{"compound": "interstitial H near the interface of nitrided SiO2 on 4H-SiC(11-20)", "system": "5.3 Å into the 4H-SiC from interface 2, bonded to 1 C + 1 Si at charge +1, bonded to 4 Si at charge -1", "method": "hybrid DFT (HSE06)", "remark": "one site in one model; its depth differs with its charge; this method missed its lab check", "effective correlation energy U (charge 0) [eV]": -1.20}
{"compound": "isolated slab with 6 metal-atom layers built from bulk P42/nmc ZrO2 in the (001) orientation", "system": "indexed on a 3.6 × 3.6 × 5.2 Å cell, with 1 NH3 taken up on each face per 26 Å² cell", "method": "HSE06 on r2SCAN+rVV10 geometries", "remark": "not checked against measurements; the film left that phase as it relaxed, and what it became depends on the search", "excess energy per surface area (mean of both faces, relative to the crystal and free NH3 at 0 K) [J/m²]": 0.722, "energy relative to the bulk monoclinic (P21/c) phase and free NH3 at 0 K [meV per cation]": 289.4, "energy change from the bare film (per NH3 taken up, negative if favorable) [eV]": -0.889}
{"compound": "amorphous HfO2 film on amorphous InGaZnO4", "system": "O atom (bonded to 2 Ga at 1.86 to 1.89 Å, 1 Hf at 2.26 Å and 1 In at 2.34 Å; 3.3 Å from the defect's centre; 2.0 Å into the amorphous InGaZnO4 from the interface) at interstitial H (charge +1; 0.4 Å into the amorphous HfO2 from the interface) in a stack", "method": "HSE06 ΔSCF", "remark": "atoms' shifts narrowly missed their lab check; one small model of the interface; includes a wider rearrangement of the stack", "core-level O 1s binding-energy shift (relative to the same atom without the defect) [eV]": 0.67}
{"compound": "pair of neutral Hg and Bi atoms in vacuum", "system": "lowest electronic state found, spin-unrestricted", "method": "scalar-relativistic LDA", "remark": "unlike r2SCAN's", "net number of unpaired spins (2.4 Å apart)": 1}
{"compound": "rutile-phase TiO2 doped substitutionally with 1 In in place of Ti and interstitially with 1 H per 8 formula units", "system": "lowest arrangement found, stress-free, space group P1, the ideal rutile cell's axes a ≤ b, single domain at 0 K and fixed strain", "method": "DFT (LDA)", "remark": "the same calculation in r2SCAN+rVV10 missed its lab check; undoped rutile TiO2 comes out much too soft", "mean static permittivity": 80.1, "static permittivity along a": 80.9, "static permittivity along b": 82.2, "static permittivity along c": 77.3}
{"compound": "entrance-channel complex of the gas-phase RuF5 + SiCl3 → RuF4 + SiCl3F abstraction", "system": "quintet", "method": "ωB97M-V//ωB97X-D3(BJ)", "remark": "not checked against measurements", "enthalpy at 298 K relative to the separated reactants [kJ/mol]": -79.4}
{"compound": "Ge–O bond cleavage in GeF3-OSiH3 (a cluster model of SiGe oxide) by H3PO4 in aqueous solution", "system": "3 further explicit waters, etchant at 1 mol/L, associative path", "method": "ωB97M-V/SMD//B3LYP-D4", "remark": "this method missed its lab check; no saddle was found, so a constrained structure stands in for it", "Gibbs energy of the first transition state relative to the separated reactants (Ge-O forms and H transfer, 25 °C) [kJ/mol]": 33.0}
{"compound": "non-crystalline Ga-Zn oxide of metal composition Ga:Zn = 5:1", "system": "Ga atom (bonded to 5 O at 1.88 to 1.97 Å), defect-free, quenched sample 1", "method": "DFT (r2SCAN)", "remark": "such values missed their lab check; a learned potential made the glass", "quadrupole coupling C_Q of ⁷¹Ga [MHz]": 11.3, "field-gradient asymmetry η": 0.84}
{"compound": "hydroxylated α-Al2O3(0001) (15.3 bridging OH/nm²)", "system": "Cl atom (in Cl5Si2; bonded to Si; accepting an H bond from O; Cl-Si 2.10 Å; one of 2 alike) of the adsorbed product of the step O-H* + Si2Cl6 → O-Si(SiCl3)Cl2* + HCl (SiCl3 = trichlorosilyl), coverage 0.73 per nm²", "method": "r2SCAN+rVV10", "remark": "the product may have lower forms", "hydrogen-bond length from H to its acceptor (accepted from O) [Å]": 2.32, "height above the adsorbate-free surface's top heavy atom [Å]": 2.9}
{"compound": "TlPd2Li", "space_group": "I4/mmm", "system": "r2SCAN structure", "method": "r2SCAN + spin-orbit coupling + Boltzmann transport with a constant mean free path", "remark": "not checked against measurements", "transverse orbital magnetoresistance Δρ/ρ (averaged over three axes, with field times mean free path at 100 T nm) [%]": 0.53, "transverse orbital magnetoresistance Δρ/ρ (averaged over three axes, with field times mean free path at 1000 T nm) [%]": 20, "longitudinal orbital magnetoresistance Δρ/ρ (averaged over three axes, with field times mean free path at 100 T nm) [%]": 0.25, "longitudinal orbital magnetoresistance Δρ/ρ (averaged over three axes, with field times mean free path at 1000 T nm) [%]": 8.5}
{"compound": "bare Ru(0001)", "system": "C atom (in C8H10ORu; bonded to H, 2 C and Ru; one of 5 alike) of reacted RuCpEt(CO)2 (split into C8H10ORu (on Ru) and CO (on Ru)), coverage 0.99 per nm²", "method": "r2SCAN ΔSCF on r2SCAN+rVV10 geometries", "remark": "not checked against measurements; other products may be lower", "initial-state part of the C 1s shift (relative to C bonded to H, 2 C and Ru in gaseous RuCpEt(CO)2, after adding the adsorbate-free surface's work function) [eV]": 0.92}
{"compound": "reaction Cu(hfac)2* + H* → Cu(hfac)* + Hhfac* on Al-terminated θ-CuAl2(001)", "system": "Hhfac: hexafluoroacetylacetone (enol), hfac: hexafluoroacetylacetonate", "method": "harmonic transition-state theory on r2SCAN+rVV10//rev-vdW-DF2", "remark": "the same calculation in rev-vdW-DF2 missed its lab check on barriers", "log10 of the forward rate constant in s⁻¹ (200 °C, per site at unit coverages)": 0.6, "log10 of the forward rate constant in s⁻¹ (300 °C, per site at unit coverages)": 2.7, "log10 of the forward rate constant in s⁻¹ (400 °C, per site at unit coverages)": 4.2, "log10 of the backward rate constant in s⁻¹ (300 °C, per site at unit coverages)": 0.0}
{"compound": "Al3Os2", "space_group": "I4/mmm", "system": "0.2 at.% excess Al", "method": "RPBE + transition-state theory with r2SCAN vibrations", "remark": "the same calculation in r2SCAN missed its lab check on diffusion in compounds; uses lower magnetic states in which it wasn't relaxed; a lower path may exist", "Arrhenius activation energy at 300 °C of the net-transport (not tracer) diffusivity of whole formula units (along c) [eV]": 4.63, "log10 of the net-transport (not tracer) diffusivity of whole formula units in cm²/s at 100 °C (along c)": -62.0, "log10 of the net-transport (not tracer) diffusivity of whole formula units in cm²/s at 300 °C (along c)": -40.2, "log10 of the net-transport (not tracer) diffusivity of whole formula units in cm²/s at 400 °C (along c)": -34.1}
{"compound": "gas-phase dissociative electron attachment e⁻ + tBu-dad → (CH3)2CNCHCHNC(CH3)3⁻ + CH3", "system": "parent molecule: 1,4-di-tert-butyl-1,4-diazabutadiene", "method": "B2GP-PLYP-D3(BJ)//ωB97X-D3(BJ)", "remark": "not checked against measurements", "thermochemical threshold energy at 0 K [eV]": 1.55}
{"compound": "amorphous In-Ga oxide (In:Ga = 1:1)", "system": "O atom (neighbours Ga at 1.83 Å (which has 4 O), In at 2.15 Å (6 O), In at 2.17 Å (6 O)), defect-free, quenched sample 3, 1 eV broadening, energy scale calibrated to ZnO's measured peak", "method": "r2SCAN with a full core hole", "remark": "such values missed their lab check; a learned potential made the glass", "onset of the O K-edge absorption (where the cross-section reaches 0.25 Mb) [eV]": 531.93, "centroid of the O K-edge absorption (over 528 to 548 eV) [eV]": 538.04, "peak energy of the O K-edge absorption (1st of 2 peaks) [eV]": 534.1, "peak energy of the O K-edge absorption (2nd of 2 peaks) [eV]": 540.5}
{"compound": "gaseous FeCp(SiH3)(CO)⁻", "system": "doublet, anion of: carbonyl(cyclopentadienyl)(silyl)iron", "method": "ωB97M-V//ωB97X-D3(BJ)", "electronic energy of the quartet relative to the doublet [eV]": 0.49}